Crystal & Space group & Method & Modulus of volume elasticity [GPa] \\
\hline
Sr$_{6}$TaO$_{8}$ & Fm-3m & r2SCAN & 88 \\
Ba$_{3}$GeO & I4/mcm & r²SCAN+rVV10 & 43 \\